Computed values

At the r²SCAN+U level, Zn$_2$CrF$_6$ (#14) shows a volume of 12.6 Å³/atom.
According to r²SCAN+rVV10, Tl$_2$RuBr$_6$ (#128) has a sizes of spin moments (with spin-orbit coupling, Ru) of 1.31 μB.
According to r²SCAN+SOC, scheelite-type silver perrhenate has a valence spin splitting of 0.00 meV, a valence spin splitting coefficient α of 0.00 eV Å, a conduction spin splitting of 0.00 meV and a conduction spin splitting coefficient α of 0.00 eV Å.
At the r2SCAN level, monoclinic Rb₂LaPrO₄ (P2/m) shows a nearest neighbours (Pr–O) of 2.45 Å, a nearest neighbours (La–O) of 2.46 Å and a nearest neighbours (Rb–O) of 2.97 Å.